With r2SCAN+D3(BJ)-ATM, we obtain for the point defect Cu$_\text{Mg}$ in magnesium zinc oxide (Mg$_{2}$Zn$_{3}$O$_{5}$) (space group Imm2, No. 44) (on 1 of 6 sublattice sites) a net spin magnetisation per cell of 1 μB and a largest local spin magnetic moment μ$_{spin}$ of 0.653 μB.